[transition-state theory on optB88-vdW//r2SCAN+rVV10 (no better than guessing on published processes)] bare TiN(100) versus amorphous SiO2 with 4.1 OH per nm², initial uptake of bis(ethylbenzene)molybdenum after the inhibitor ethanol (100 Pa; a full layer wherever it stays), precursor at 10 Pa (remark: r2SCAN+rVV10 missed its lab check on sticking probabilities; first steps on ideal surfaces, not a film's selectivity; one patch of a glass that a learned potential made; the limits are for a further step that takes 1 s or no time; the slab has a lower form; this approach missed its lab check on selectivity; uptake on SiO2 is rough; uptake on TiN(100) is rough): lower limit of the base-10 logarithm of the rate of uptake on TiN(100) relative to that on SiO2 at 150 °C = -26.1, lower limit of the base-10 logarithm of the rate of uptake on TiN(100) relative to that on SiO2 at 250 °C = -20.0, lower limit of the base-10 logarithm of the rate of uptake on TiN(100) relative to that on SiO2 at 350 °C = -16.7, upper limit of the common logarithm of the ratio of the uptake rate on the (100) surface of TiN to that on SiO2 at 150 °C = -22.9, upper limit of the common logarithm of the ratio of the uptake rate on the (100) surface of TiN to that on SiO2 at 250 °C = -15.7, upper limit of the common logarithm of the ratio of the uptake rate on the (100) surface of TiN to that on SiO2 at 350 °C = -10.8